At the rVV10 level, an isolated sheet of Sb6S4Se2Te3 (#8) (layer number N = 1) (remark: doubtful) shows a VBM depth below vacuum of 5.26 eV.
According to MS1, an isolated sheet of ScSbSeTe2 (#12) (layer number N = 1) has a VBM depth below vacuum of 5.33 eV.
According to HISS, an isolated sheet of orthorhombic silicon diarsenide (layer count 3) has a VBM depth below vacuum of 5.71 eV.
According to r2SCAN+D3(BJ), a ScAgF4(010) slab (#14) (12.9 Å thick film) has a VBM depth below vacuum of 6.68 eV.
At the DFT (r2SCAN) level, a SrLaAsS(11-20) slab (#160) (4.3 Å thick film) shows a VBM depth below vacuum of 3.89 eV.
At the r2SCAN+D3(BJ)-ATM level, the (001) surface plane of copper(II) tantalate (CuTa2O6) (#2) (11.9 Å thick film) (remark: not the ground state) shows a VBM depth below vacuum of 5.41 eV.
At the r2SCAN+D3(BJ) level, an isolated sheet of BiSb3S2Te4 (#6) (layer number N = 1) (remark: doubtful) shows a VBM depth below vacuum of 5.21 eV.
According to DFT (r2SCAN), a CsPbAs(010) slab (#160) (10.9 Å thick film) has a VBM depth below vacuum of 3.11 eV.